First-principles data

HISS gives a (110) slab of Fr2TlAlF6 (francium thallium aluminum fluoride) (Fm-3m, no. 225) (film thickness 6.4 Å) an ionization energy of 7.9 eV.
hybrid DFT (HSE06) gives a (110) slab of ZnO (zinc oxide) (I4cm, no. 108) (film thickness 4.5 Å) an ionization energy of 6.5 eV. When ZnO (P63mc) is measured, the ionisation energy is 7.47 eV.
DFT (r2SCAN) gives the (110) surface of Sc2AsSb (P4/mmm) (11.2 Å film) an ionization energy of 4.4 eV.
r²SCAN+D3(BJ) gives Sr2HgAsSb(100) surface (Cmc2_1, no. 36) (film thickness 4.6 Å) an ionization energy of 3.5 eV.
DFT (r2SCAN) gives the (100) surface of Sr2MnO3Cl (P4/nmm) (5.8 Å film) an ionization energy of 3.4 eV.
DFT (r2SCAN) gives a (100) slab of SrCaHgP2 (strontium calcium mercury phosphide) (Cmc2_1, no. 36) (film thickness 8.5 Å) an ionization energy of 4.0 eV.
BEEF-vdW predicts that the (110) surface of Ni2P2O7 (C2/m) (5.0 Å film) (remark: not the ground state) has an ionization energy of 7.0 eV.
DFT (PBEsol) predicts that a (11-20) slab of NaLuSe2 (sodium lutetium selenide) (R-3m, no. 166) (film thickness 10.0 Å) has an ionization energy of 4.7 eV.
r²SCAN+rVV10 gives La2Hf2O5Se2(101) surface (I4/mmm, no. 139) (film thickness 12.0 Å) an ionization energy of 4.1 eV.
hybrid DFT (HSE06) gives a (110) slab of Ca2Ti3O8 (calcium titanium oxide) (C2/m, no. 12) (film thickness 15.7 Å) an ionization energy of 7.1 eV.
DFT (r2SCAN) predicts that the (100) surface of BaAl2Te4 (P4/nbm) (12.7 Å film) has an ionization energy of 5.7 eV.
HSE12+SOC predicts that a (010) slab of CsPdCl3 (cesium palladium chloride) (Ibam, no. 72) (film thickness 13.6 Å) has an ionization energy of 7.1 eV.
HSE12 predicts that Al3BNP3(010) surface (Cm, no. 8) (film thickness 7.0 Å) has an ionization energy of 6.0 eV.
hybrid DFT (HSE06) gives ordered Mg0.5Cd0.5S(110) surface (Pmc2_1, no. 26) (film thickness 14.1 Å) an ionization energy of 6.8 eV.
HSE12s predicts that a (11-20) slab of BaTiH4 (barium titanium hydride) (R-3m, no. 166) (film thickness 3.4 Å) has an ionization energy of 1.8 eV.
TASK predicts that the (110) surface of Sr2OsH6 (Fm-3m) (10.7 Å film) has an ionization energy of 3.5 eV.